DFT results

compound; space group; system; method; remark; result
gaseous ZrI4; -; 10 Pa in 100 Pa of N2; unimolecular rate theory on CCSD(T)//PBE0-D3(BJ); the same calculation in ωB97M-V missed its lab check on main-group rates; "log10 of an upper bound on the total one-step unimolecular decomposition rate in s⁻¹ (100 °C) -28.9; log10 of an upper bound on the total one-step unimolecular decomposition rate in s⁻¹ (200 °C) -19.5; log10 of an upper bound on the total one-step unimolecular decomposition rate in s⁻¹ (300 °C) -13.6; log10 of an upper bound on the total one-step unimolecular decomposition rate in s⁻¹ (400 °C) -9.6; temperature at which an upper bound on the total one-step unimolecular decomposition rate reaches 0.01 s⁻¹ 765 °C"
bare Cu(111) slab; -; "Ge atom (in Ge2H5; bonded to 3 H and Ge) of reacted Ge2H6 (split into Ge2H5 (on Cu) and H (on Cu)), coverage 1.14 per nm²"; RPBE ΔSCF on r2SCAN+rVV10 geometries; "not checked against measurements; a 3p hole stands in for the 3d one; other products may be lower"; core-level Ge 3d5/2 binding-energy shift (relative to Ge bonded to 3 H and Ge in gaseous Ge2H6, after adding the adsorbate-free surface's work function) -2.02 eV
non-crystalline In-Ga oxide of metal composition In:Ga = 1:1; -; "Ga atom (bonded to 4 O; 3.51 Å from the defect) at an O vacancy holding one H (charge -1; as H on metal; the missing O was bonded to 2 In and 1 Ga; nearest metals Ga at 1.7 Å, In at 2.3 Å, In at 2.4 Å, Ga at 3.1 Å and In at 3.2 Å)"; r2SCAN; "not checked against measurements; a learned potential made the glass; metals trap two of the electrons, and in HSE06 such forms are almost never as stable as charge +1; without the cell's charged background, about 0.2 eV higher per unit of positive charge; with the core hole its sign may differ"; "initial-state Ga 1s binding-energy shift (relative to its element's mean in the defect-free film) 0.02 eV; initial-state Ga 1s binding-energy shift (relative to the same atom without the defect) 0.06 eV"
the reaction Al(CH3)3F* → Al(CH3)2F* + CH3* on Ru(0001); -; -; rev-vdW-DF2; "this method missed its lab check; a bond is so stretched that an adsorbate may be little more than its pieces; a pose with a barely broken bond is lower; a reactant or product has no intact minimum"; activation barrier from the adsorbed reactant 0.04 eV
(0001) surface of β-Si3N4 with NH2 and NH coverages of 6.0 and 6.0 nm⁻²; -; "F atom (in F5H5HfN3W; bonded to W and Hf) of the adsorbed product of the step Hf-N-H* + WF6 → Hf-N-WF5* + HF (earlier: HfCl4 binds at N-H and loses Cl as HCl, then NH3 replaces the grafted group's Cl with NH2, releasing HCl (three times)), coverage 0.67 per nm²"; r2SCAN ΔSCF on r2SCAN+rVV10 geometries; "not checked against measurements; the product may have lower forms"; "core-level F 1s binding-energy shift (relative to F bonded to W in gaseous WF6) -4.53 eV; initial-state part of the F 1s shift (relative to F bonded to W in gaseous WF6) -3.41 eV; final-state (screening) part of the F 1s shift (relative to F bonded to W in gaseous WF6) -1.12 eV"
polar orthorhombic (Pca21) Hf0.5Zr0.5O2 with Ta on 3.12% of the cation sites and N on 1.56% of the anion sites; -; stress-free, one quasi-random Zr16Hf15TaO63N cell, single domain, axis 1 the long one and 3 along the polarization as counted from fluorite; LDA; not checked against measurements; "piezoelectric constant e33 -1.56 C/m²; piezoelectric constant e31 -1.30 C/m²; piezoelectric constant e32 -1.54 C/m²; piezoelectric constant e15 -0.20 C/m²; piezoelectric constant e24 0.77 C/m²"
single Ta adatom on a free-standing pristine 1T-HfSe2 monolayer; -; -; r2SCAN+rVV10; "this method missed its lab check; may not be converged"; "binding energy (at its deepest site, against the free atom, positive if bound) 4.80 eV; energy relative to the free atom (at the transition state for passing through) -3.30 eV; energy relative to bulk Ta (at its deepest site) 3.51 eV; energy relative to bulk Ta (at the transition state for passing through) 5.01 eV"
4H-silicon carbide; #186; magnesium hopping between interstitial positions, path: the lowest for long-range travel within one plane, charge +2; HSE06; not checked against measurements; "migration barrier 2.57 eV; migration volume (positive if pressure raises the barrier) 4.0 Å³; slope of the migration barrier with tensile biaxial strain in the (001) plane 87 meV/%; slope of the migration barrier with tensile strain under uniaxial stress along [100] (minimum over orientations) 19 meV/%; slope of the migration barrier with tensile strain under uniaxial stress along [100] (maximum over orientations) 62 meV/%"
(2×1) Si(100) with Cl on every dimer atom, one each; -; "etch step (*Si)GeCl3 + *Si-Cl → *Si-*Si + GeCl4(g), where the two that stay were already bonded before the step (GeCl4 leaving, with a neighbour's Cl; once the site has reacted with 2 Cl2; Ge in place of the reacting Si atom), 1.18 nm² cell"; r2SCAN+rVV10; includes the strain of a crowded layer; "zero-point correction to the activation barrier (from an intermediate) -0.02 eV; zero-point correction to the reaction energy (to the separated products) -0.04 eV"
gas-phase reaction MnI2 → MnI + I; -; -; CCSD(T)//PBE0-D3(BJ); -; bond dissociation enthalpy at 298 K 310.7 kJ/mol
bare NiSi(010), in the setting Pnma, whose b is the shortest axis; -; "surface Si atom (bonded to 4 Ni and Si, and to C of the adsorbate; level with the adsorbate-free surface's top heavy atom; one of 3 alike) beside intact adsorbed benzene, coverage 0.89 per nm²"; RPBE ΔSCF on r2SCAN+rVV10 geometries; "its lab check passed, but had no case like this; the thin slab distorts; the surface is metastable, as it has a lower form"; "core-level Si 2p3/2 binding energy (from the Fermi level, calibrated to one measured line) 99.65 eV; core-level Si 2p3/2 binding-energy shift (relative to the substrate's own line) -0.03 eV"
pristine TiN(100); -; "reaction [C6H18NSi2]* + MoO2Cl2 → Cl* + [C6H18NSi2]MoO2Cl* at a full inhibitor layer of hexamethyldisilazane (bound by SiMe3(NHSiMe3) → Si2C6H18N* + ½ H2; 1.7 per nm²), 1.78 nm² cell, gas at 10 Pa"; transition-state theory on r2SCAN+rVV10; "not checked against measurements; a lower path may exist; from a constrained structure, not a true saddle; its electronic state is in doubt; the top may be a constrained point on the way into the layer; with estimated vibrations"; "Arrhenius activation energy of the reaction from the adsorbed state (400 °C) 3.21 eV; log10 of the prefactor of the reaction from the adsorbed state in s⁻¹ (400 °C) 13.6; log10 of the rate constant of the reaction from the adsorbed state in s⁻¹ (400 °C) -10.5; log10 of the reaction probability per collision (400 °C) -2.5"
AlMe2Cl adsorbed on bare rutile TiO2(110); -; coverage 0.87 per nm², intact; r2SCAN+rVV10; -; "shortest bond from adsorbate Cl to surface Ti 2.46 Å; shortest bond from adsorbate Al to surface O 1.85 Å; largest change in Al-Cl bond length on adsorption 0.245 Å; largest change in Al-C bond length on adsorption 0.011 Å"
Mo(110) (clean surface); -; "reaction MoO2Cl2 → MoO2Cl* + Cl* at a full inhibitor layer of 1,3-dimethylimidazol-2-ylidene (bound by IMe → C5H7N2* + ½ H2; 2.6 per nm²), less one molecule per cell,, 1.54 nm² cell"; r2SCAN+rVV10; "not checked against measurements; a structure isn't fully relaxed; from a constrained structure, not a true saddle"; activation barrier (from the adsorbed state) 0.98 eV
1H-WSe2 monolayer, free-standing, with one top-side Se point vacancy and one Ru atom; -; where it lands from above, in a periodic sheet of 80 atoms; HSE06+rVV10 on r2SCAN+rVV10 geometries; -; "highest filled level relative to the vacuum (on the atom's side) -5.29 eV; lowest empty level relative to the vacuum (on the atom's side) -3.48 eV"
an isolated pair of neutral He and Al atoms; -; lowest electronic state found, relative to the separate atoms; scalar-relativistic LDA; not checked against measurements; "interaction energy (1.2 Å apart) 4.184 eV; interaction energy (1.3 Å apart) 2.838 eV; interaction energy (1.4 Å apart) 1.973 eV; interaction energy (1.5 Å apart) 1.399 eV; interaction energy (1.6 Å apart) 1.005 eV; interaction energy (1.8 Å apart) 0.520 eV"
tetragonal PTO; #99; phosphorus-on-lead substitution; r2SCAN with HSE06 band edges; "a further charge may be stable; this method missed its lab check"; "highest stable charge 3 e; lowest stable charge 0.00 e"
amorphous Al2O3 with 7.2 OH per nm²; -; "reaction C6H5O* + H* → phenol at a full inhibitor layer of phenol (bound by phenol + OH* → C6H5O* + H2O; 3.6 per nm²), 1.11 nm² cell"; optB88-vdW//r2SCAN+rVV10; "r2SCAN+rVV10 missed its lab check on layers' densities and losses; one patch of a glass that a learned potential made; the slab has a lower form"; "activation barrier 0.49 eV; reaction energy (to the adsorbed products) 0.20 eV; reaction energy (to the separated products) 1.20 eV; desorption energy of the gaseous product 1.00 eV"
clean 2×1 Si(001) with all top-layer sites occupied by antimony; -; reaction Bi (adatom) + Sb (top layer) → Bi (top layer) + Sb (adatom) (incorporation of an adatom), 2.36 nm² cell; r2SCAN+rVV10; includes a rearrangement of the surface; mean length of the Bi atom's bonds to the host (in the top layer) 2.80 Å
amorphous form of InGaZnO4; -; "O atom (bonded to 2 In and 2 Zn; 2.76 Å from the defect) at an O vacancy holding two H (charge +2; as one H on metal and a hydroxyl; the missing O was bonded to 3 In and 1 Ga; nearest metals In at 2.1 Å, In at 2.2 Å, Ga at 2.3 Å, In at 2.4 Å and Ga at 3.4 Å)"; r2SCAN; "such values missed their lab check; a learned potential made the glass"; "quadrupole coupling C_Q of ¹⁷O 1.93 MHz; field-gradient asymmetry η 0.35"
gas-phase reaction Sn(acnac)2 → Sn(acnac) + acnac; -; acnac: 4-methylamino-3-penten-2-onato; PBE0-D3(BJ); not checked against measurements; "bond dissociation enthalpy at 298 K 307.7 kJ/mol; reaction entropy at 298 K and 1 bar 239 J/(mol K)"
amorphous SiO2 with a surface Si-CH3 density of 4.1 nm⁻²; -; etch step (*O)2Si(CH3)2 + HCl(g) → (*O)2SiCl(CH3) + CH4(g) (HCl replacing CH3), at the Si that starts bonded to O at 1.64, O at 1.65, C at 1.84 and C at 1.85 Å, whose 1.84 Å bond breaks, 1.45 nm² cell; r2SCAN+rVV10; "not checked against measurements; one patch of a glass that a learned potential made; one site of one small amorphous model"; adsorption energy before reaction (negative if bound) -0.32 eV
CH3CH/Rh(211); -; -; rev-vdW-DF2; this method missed its lab check; formation energy (against CH4(g) and H2(g)) 0.95 eV
gaseous Ru(C2Me2)(CO)3⁺; -; doublet, cation of: (2-butyne)tricarbonylruthenium; ωB97X-D3(BJ); -; zero-point energy 3.027 eV
cleavage of the Si–N bond in the silicon nitride model cluster SiF3-NHSiH3 by aqueous OH⁻ in the presence of N(CH3)4⁺; -; 3 further explicit waters, etchant at 1 mol/L, its parts already together, associative path; ωB97M-V/C-PCM//B3LYP-D4; "this method missed its lab check; in ωB97M-V/SMD it lies below a neighboring minimum, so is no barrier from that side"; "Gibbs energy of the third transition state relative to the separated reactants (H transfer, 25 °C) -35.9 kJ/mol; Gibbs energy of the fourth transition state relative to the separated reactants (Si-N breaks, 25 °C) -48.6 kJ/mol"
ZrF4 (bulk); C2/c; etch reaction ZrF4(s) + Hacac(g) → ZrF3(acac)(g) + HF(g); r2SCAN+rVV10; -; overall reaction energy per atom removed 2.36 eV
amorphous HfO2 with 6.7 OH per nm²; -; "reaction [C5H7O2]* + Ru(EtCp)2 → EtCp* + [C5H7O2]Ru(EtCp)* (Ru(EtCp)2 = bis(ethylcyclopentadienyl)ruthenium) at a full inhibitor layer of acetylacetone (enol) (bound by Hacac + OH* → C5H7O2* + H2O; 3.3 per nm²), 1.19 nm² cell, gas at 10 Pa"; transition-state theory on rev-vdW-DF2//r2SCAN+rVV10; "not checked against measurements; crowded by its periodic images; from a constrained structure, not a true saddle; one patch of a glass that a learned potential made; the final products' energy is unknown; with estimated vibrations"; "log10 of the net rate per site in s⁻¹, ignoring competing reactions (150 °C) -47.7; log10 of the net rate per site in s⁻¹, ignoring competing reactions (250 °C) -39.0; log10 of the net rate per site in s⁻¹, ignoring competing reactions (350 °C) -33.0"
the gas-phase dissociative ionization e⁻ + Ru(EtCp)Et → Ru(EtCp)⁺ + C2H5 + 2 e⁻; -; -; B2GP-PLYP-D3(BJ)//ωB97X-D3(BJ); not checked against measurements; thermochemical threshold energy at 0 K 8.63 eV
YNiAl4; Cmcm; r2SCAN structure, axes a < c < b; PBEsol + Boltzmann transport with a constant mean free path; "the same calculation in r2SCAN missed its lab check; so anisotropic that a polycrystal's value can lie far from the mean"; "apparent carrier density from the size of the mean Hall coefficient at 295 K 2.40 ×10²² cm⁻³; Hall mobility at 295 K per nm of mean free path 1.55 cm²/(V s)"
wz-AlN:Zn,W with 6.25% Zn and 2.08% W as percentages of all cation sites; -; stress-free, one quasi-random Al44Zn3WN48 cell, single domain; r2SCAN+rVV10; this method missed its lab check; "piezoelectric constant d33 5.8 pm/V; piezoelectric constant d31 -2.3 pm/V; piezoelectric constant d15 -2.6 pm/V; piezoelectric constant d33,f of a clamped film (along c) 4.39 pm/V"
zincblende gallium arsenide; #216; beryllium-on-gallium substitution, charge -1, Td symmetry, atom: the defect's Be, with 4 As as neighbours; r2SCAN; -; "on-site force constant (stiffest axis, with all other atoms held) 6.81 eV/Å²; on-site force constant (middle axis, with all other atoms held) 6.81 eV/Å²; on-site force constant (softest axis, with all other atoms held) 6.80 eV/Å²"
L21 CuAuZn2; -; r2SCAN structure; r2SCAN; the lattice has imaginary phonons at 295 K in one or more functionals; "ballistic conductance per area (across the (001) plane) 0.935 ×10¹⁵ S/m²; ballistic conductance per area (across the (110) plane) 0.916 ×10¹⁵ S/m²; ballistic conductance per area (across the (111) plane) 0.953 ×10¹⁵ S/m²"